| formula | space group | theory | bulk modulus [GPa] |
|---|---|---|---|
| Ge$_4$C | R$\bar{3}$m, no. 166 | PET-MAD-S 1.6 (machine-learned potential) | 85 |
| Ca3MgF8 | Immm | PBEsol | 74 |
| Zr$_4$S$_5$SeTe$_2$ | Pm, no. 6 | rVV10 | 29 |
| Ag$_2$Cu$_3$ | I4/mmm, no. 139 | EAM (force field) | 119 |